{"formula": "amorphous 2:1:3 indium-gallium-zinc oxide", "case": "Zn atom (bonded to 4 O; 3.08 Å from the defect) at interstitial H (charge -1; as a hydroxyl; nearest metals Ga at 2.3 Å, Zn at 2.6 Å, Ga at 2.6 Å, In at 2.8 Å and In at 2.8 Å)", "xc": "HSE06 on r2SCAN geometries", "remark": "such values missed their lab check; a learned potential made the glass; metals trap two of the electrons, and in HSE06 such forms are almost never as stable as charge +1; includes a lasting rearrangement of the glass; the sign means little, as η is near 1", "electric quadrupole interaction constant C_Q(⁶⁷Zn) [MHz]": -17.0}
{"formula": "amorphous 1:1:2 indium-gallium-zinc oxide", "case": "Zn atom (bonded to 4 O; 2.96 Å from the defect) at an O vacancy with one H 4.3 Å away (charge -1; as H on metal; the missing O was bonded to 2 In and 2 Zn; the metals nearest to the vacant site are In at 1.7 Å, Zn at 1.9 Å, Zn at 2.0 Å, Zn at 2.6 Å and Zn at 3.3 Å)", "xc": "r2SCAN", "remark": "such values missed their lab check; a learned potential made the glass; it may ionize in a larger cell; metals trap two of the electrons, and in HSE06 such forms are almost never as stable as charge +1; includes a lasting rearrangement of the glass", "electric quadrupole interaction constant C_Q(⁶⁷Zn) [MHz]": 19.7, "η (EFG)": 0.72}
{"formula": "amorphous 5:1:3 indium-gallium-zinc oxide", "case": "Zn atom (bonded to 4 O; 2.91 Å from the defect) at an O vacancy with one H 3.7 Å away (charge +1; as H on metal; the missing O was bonded to 3 In and 1 Zn; the metals nearest to the vacant site are Zn at 1.6 Å, In at 2.1 Å, In at 2.6 Å, Zn at 3.0 Å and In at 3.0 Å)", "xc": "r2SCAN", "remark": "such values missed their lab check; a learned potential made the glass", "electric quadrupole interaction constant C_Q(⁶⁷Zn) [MHz]": -19.4, "η (EFG)": 0.48}
{"formula": "amorphous Ga-Zn mixed oxide with a molar Ga-to-Zn ratio of 1:5", "case": "Zn atom (bonded to 4 O; 3.92 Å from the defect) at interstitial H (charge -1; as a hydroxyl; nearest metals Ga at 2.4 Å, Zn at 2.4 Å, Zn at 2.8 Å, Zn at 3.0 Å and Zn at 3.1 Å)", "xc": "LAK on r2SCAN geometries", "remark": "such values missed their lab check; a learned potential made the glass; metals trap two of the electrons, and in HSE06 such forms are almost never as stable as charge +1; includes a lasting rearrangement of the glass; the sign means little, as η is near 1", "electric quadrupole interaction constant C_Q(⁶⁷Zn) [MHz]": 17.4}
{"formula": "amorphous In-Zn oxide (In:Zn = 1:5)", "case": "Zn atom (bonded to 4 O; 3.94 Å from the defect) at an O vacancy holding one H (charge -1; as H on metal; the missing O was bonded to 2 In and 2 Zn; nearest metals Zn at 1.8 Å, Zn at 2.0 Å, In at 2.3 Å, In at 2.7 Å and Zn at 3.4 Å)", "xc": "r2SCAN", "remark": "such values missed their lab check; a learned potential made the glass; it may ionize in a larger cell; metals trap two of the electrons, and in HSE06 such forms are almost never as stable as charge +1", "electric quadrupole interaction constant C_Q(⁶⁷Zn) [MHz]": -15.2, "η (EFG)": 0.59}
{"formula": "amorphous Ga-Zn mixed oxide with a molar Ga-to-Zn ratio of 1:2", "case": "Zn atom (bonded to 4 O; 3.17 Å from the defect) at an O vacancy holding two H (charge 0; as two H on metals; the missing O was bonded to 2 Ga and 1 Zn; nearest metals Zn at 1.7 Å, Ga at 2.3 Å, Ga at 2.3 Å, Zn at 3.4 Å and Ga at 3.4 Å)", "xc": "LAK on r2SCAN geometries", "remark": "such values missed their lab check; a learned potential made the glass", "electric quadrupole interaction constant C_Q(⁶⁷Zn) [MHz]": -17.1}
{"formula": "amorphous 1:4:1 indium-gallium-zinc oxide", "case": "Zn atom (bonded to 4 O at 1.89 to 2.15 Å), defect-free, quenched sample 5", "xc": "r2SCAN with semicore states", "remark": "such values missed their lab check; a learned potential made the glass", "electric quadrupole interaction constant C_Q(⁶⁷Zn) [MHz]": -30.3}
{"formula": "amorphous In-Ga-Zn oxide (In:Ga:Zn = 1:3:6)", "case": "Zn atom (bonded to 4 O; 3.68 Å from the defect) at an O vacancy (charge 0; the missing O was bonded to 2 Ga and 1 Zn; nearest metals Ga at 1.0 Å, Ga at 2.0 Å, Zn at 2.4 Å, Zn at 3.1 Å and Zn at 3.6 Å)", "xc": "HSE06 on r2SCAN geometries", "remark": "such values missed their lab check; a learned potential made the glass", "electric quadrupole interaction constant C_Q(⁶⁷Zn) [MHz]": -36.6}